AB thermal ALD cycle for Ni on Ni(111) with A = Ni(Me-amd)2 and B = O2, doses: 10 Pa for 2 s then 100 Pa for 10 s, with 5 s purges, Me-amd: N,N'-dimethylacetamidinate; a mean-field microkinetic model on RPBE//rev-vdW-DF2 (worse than guessing on published processes) (remark: this model missed its lab check; the growth of metal is probably false, as such processes give oxides; the model has no sink for the precursor's carbon, so any that stays limits growth; saturation is unsure, as dense layers rebuild the surface; no growth of Ni, with solid NiO favoured; that may be false, as this functional puts deposition too far uphill); net number of Ni atoms deposited per unit area per cycle at 100 °C 0.00 atoms/nm²; net number of Ni atoms deposited per unit area per cycle at 200 °C 0.00 atoms/nm²
thermal ALD of NiSi on Ni/Si-terminated NiSi(111) with the dosing sequence Ni(C2H5C5H4)2 → SiH3N(CH3)2, doses: 10 Pa for 2 s then 100 Pa for 10 s, with 5 s purges; a mean-field microkinetic model on optB88-vdW//rev-vdW-DF2 (worse than guessing on published processes) (remark: this model missed its lab check; growth from the precursor alone may be false; the model has no sink for the precursor's carbon, so any that stays limits growth; no growth of NiSi, with solid C favoured; that may be false, as this functional puts deposition too far uphill; not yet steady); net number of Ni atoms deposited per unit area per cycle at 200 °C 0.011 atoms/nm²; net number of Si atoms deposited per unit area per cycle at 200 °C 0.022 atoms/nm²